Simulation summary

Q: What does SevenNet-l3i5 (machine-learned potential) give for Y6CoO12 in #148 (remark: without LO-TO splitting)?
A: The highest phonon wavenumber at q = 0 (without LO–TO splitting) is 583 cm-1.

Task: estimate the r2SCAN+D3(BJ) result for BiSbSSe2 in #8.
Answer: calculated bandgap 0.62 eV